| crystal | space group | case | method | surface energy per unit area [J m⁻²] |
|---|---|---|---|---|
| tetragonal SrCu₂SiS₄ | I-42m | (100) face, 6.1 Å film | DFT (r2SCAN) | 0.40 |